First-principles data

Pb2HfTiO6 in P4/mmm by PBEsol → average volume per atom 13.0 Å^3/atom
alpha-cristobalite GeO2 in P41212 by PBE+D3(BJ) → calculated lowest direct band-gap energy E_dir 3.291 eV; vs experiment: GeO2 (rutile, P42/mnm): band gap = 4.6 eV
Ga3Li in Pm-3m, -2.4% biaxial strain in the (111) plane by PBE → DOS near EF (about ±0.2 eV) 0.360 states/eV per atom, ΔE vs. the undeformed cell 4.610 meV/atom, mean in-plane stress σ∥ (positive = tensile) -2.251 GPa
Sr3GaNbO7 in I4mm, -2% biaxial strain in the (001) plane by MACE-MPA-0 (machine-learned potential) → ΔE vs. the undeformed cell 6.875 meV/atom, mean in-plane stress σ∥ (positive = tensile) -3.924 GPa
FePtNi2 in Pmm2 by PBE → crystallographic density Dx 12.21 g/cm3, mean NN distance 2.544 angstrom, a-axis lattice constant 3.662 angstrom, b 3.716 angstrom, unit-cell edge length c 7.360 angstrom, average Pt-site bond length (12 nearest neighbors) 2.643 angstrom
CoDy2O6Pt in P2_1/c by PBE+U → E_form -2.60 eV atom⁻¹
BGa2N4Sc in P3m1 by r2SCAN+SOC → E_form -0.74 eV atom⁻¹
CNVW in Pmm2 by PBE → lowest zone-center optical phonon frequency (negative if imaginary) 234.1 1/cm